According to BEEF-vdW, BaMgO6TaY [F-43m] has a volume of 13.1 Å^3/atom.

At the PBEsol level, HoAl2 [Fd-3m] (remark: not the ground state) shows a volume of 19.5 Å^3/atom.